{"compound": "ordered CaTiSn0.5Si0.5O5", "space_group": "C2", "method": "HSE", "remark": "doubtful: the cell and its end members may not have kept one structure", "formation energy referenced to the C2/c phases of CaTiSiO5 and CaTiSnO5 [meV per atom]": 13.66}